ordered PbZr0.5Ti0.5O3 (space group No. 38) by MACE-MPA-0 (machine-learned potential) (remark: doubtful: it relaxed to a cell whose proportions differ from the given one's by over 8%) => lowest Γ-point phonon frequency excluding acoustic modes (imaginary reported as negative) 36.83 1/cm
NaLiB2O4 (space group I-4) by DFT (PBE) => effective mass of electrons 0.64 m_0
CoCdCl4 (space group No. 12), (100) plane strained biaxially by +2.4% by rev-vdW-DF2 => net spin moment 0.50 μB per atom
Pd4SiGe3 (space group Pm) by DFT (PBE) => calculated electronic band gap 0.00 eV